Ba4GaFeSe2 in Pm | SOGGA (remark: doubtful: it includes the strain energy of another functional's geometry) | excess enthalpy over a mechanical mixture of Cmcm Ba2GaSe and Cmcm Ba2FeSe 11.19 meV/atom